DFT results

## triclinic ordered ZrTa0.5Nb2.5O6 (P1)
r2SCAN results
low-frequency dielectric constant: 13.9

## monoclinic Hf2SnS4Se2 (Cm)
SevenNet-0+D3(BJ) (machine-learned potential) results
bulk modulus: 40 GPa

## monoclinic K6PbGeSe6 (Cm)
PET-MAD-S 1.6 (machine-learned potential) results
polycrystalline shear wave velocity: 1.685 km s⁻¹
θD^el: 172.6 K

## tetragonal YNbO4 (I41/a)
mBJ results
computed minimum direct band gap: 4.799 eV
expt.: YNbO4 (C2/c): optical gap 4.3 eV (luminescence excitation spectrum)

## BaNiSn3 (I4mm), -2% biaxial strain in the (001) plane
r2SCAN results
(001) out-of-plane strain: 1.456 %

## triclinic HfSnPtSeS5 (P1)
r2SCAN+rVV10 results
computed energy band gap: 1.51 eV

## hexagonal TaAl (P-6m2)
PET-OMAD-S (machine-learned potential) results
volume: 16.7 Å³ per atom

## W3CrSi2C6 (P3m1)
HSE06 results
heat of formation: 0.44 eV atom⁻¹

## monoclinic ordered Sr0.75Ca0.25Sb2 (Cm)
PBEsol results
heat of formation: -0.69 eV atom⁻¹

## monoclinic ordered SnPbS0.5TeSe0.5 (Pm)
r2SCAN results
electron effective mass: 0.22 m_0

## AuSnBi (F-43m)
r2SCAN results
unit-cell parameter a: 6.883 angstrom
mass per unit volume: 10.69 g cm⁻³
avg. NN distance rNN: 2.981 angstrom

## monoclinic ZrTeS4 (P2/m), +3.6% shear, axes [100] and [010]
LDA results
remark: without LO-TO splitting
ω_max(Γ): 319 1/cm

## rhombohedral ordered In0.4Sc0.6N (R3m)
r2SCAN results
heat of formation: -1.15 eV atom⁻¹

## monoclinic PdGeS2Se (C2/m)
optB88-vdW results
computed energy band gap: 0.93 eV

## orthorhombic ordered Mg0.25Cd0.5Zn0.25O (Imma)
evGW0@r2SCAN results
computed energy band gap: 1.90 eV

## tetragonal LiZnPO4 (I-4), ε_[100] = -1%, uniaxial
r2SCAN results
low-frequency dielectric constant: 5.5

## tetragonal SrPd2SiP (I4mm)
PET-OMAD-S (machine-learned potential) results
bulk modulus: 109 GPa

## monoclinic MgCd2BeSe4 (Pm)
r2SCAN results
directionally averaged hole effective mass (harmonic mean): 0.436 m_0

## ZrNbRe2 (P4/mmm), +3.38% shear strain between [100] and [001]
HSE06 results
electronic density of states near the Fermi level (within about 0.2 eV): 0.480 states/eV per atom
mean magnitude of the group velocity on the Fermi surface: 6.172 10⁵ m/s
strain energy per atom: 5.338 meV/atom
shear stress: 3.172 GPa

## rhombohedral KAuCl2 (R-3m)
r2SCAN results
heat of formation: -1.24 eV atom⁻¹

## hexagonal Ti2Al (P-62m)
SOGGA results
heat of formation: -0.25 eV atom⁻¹

## orthorhombic Ba2Co3IrAs4 (C222)
r2SCAN results
remark: doubtful: the cell and its end members may not have kept one structure
energy of mixing ΔE_mix (reference states: BaIr2As2 and BaCo2As2, both in space group I4/mmm): -18.66 meV/atom

## rhombohedral ordered Ga0.6Al0.4P0.4Sb0.6 (R3m), +1% biaxial strain in (0001), no Poisson relaxation
r2SCAN results
remark: without LO-TO splitting
ω_max(Γ): 380 1/cm

## Sr2CaO3 (P-3m1)
PBEsol results
electron effective mass: 0.51 m_0